Crystal & System & Theory & Remark & Work function of the adsorbate-covered surface [eV] \\
\hline
clean Ru(0001) & adsorbed product of the step MoO2Cl2 → MoOCl2* + O*, surface concentration Γ = 0.99 nm⁻² & r2SCAN on r2SCAN+rVV10 geometries & the product may have lower forms & 5.32 \\